Calculated properties

1. triclinic Rh4LiSn7 (P1), mid pair: BLYP electronic density of states near the Fermi level (within about 0.4 eV) 0.450 states/eV per atom